First-principles data

| crystal | space group | system | functional | remark | result |
|---|---|---|---|---|---|
| Cs2RbIrCl6 | Fm-3m | - | MACE-MPA-0 (machine-learned potential) | - | compression modulus 16 GPa |
| MgGa3 | Pm-3m | - | MACE-MPA-0 (machine-learned potential) | - | volume 18.7 Å3/atom |
| intermetallic Mn$_3$Ga$_2$Al | No. 65 | +1.5% [010]/[001] shear strain | PBEsol | - | DOS within ~0.2 eV of E$_F$ 0.497 states/eV per atom; spin polarization around the Fermi energy -33.42 %; largest single-site spin moment (m$_{max}$) 2.432 Bohr magnetons; energy relative to the unstrained structure 1.044 meV per atom; shear stress τ 1.743 GPa |
| AgCsPo | No. 129 | - | r2SCAN | - | volume 38.6 Å3/atom |
| Ru$_3$GeSi$_2$ | No. 123 | - | HSE06 | - | DOS within ~0.2 eV of E$_F$ 0.119 states/eV per atom |
| strontium tin sulfide (SrSn$_2$S$_3$) | No. 139 | fixed CaSn$_2$S$_3$ cell | HSE06 | doubtful | theoretical bandgap 0.25 eV |
| ZrV3C2N2 | Pmmm | - | PET-OMAD-S (machine-learned potential) | - | compression modulus 275 GPa |
| Pb$_3$GeS$_4$ | No. 166 | - | BEEF-vdW | - | E$_{form}$ -0.52 eV per atom |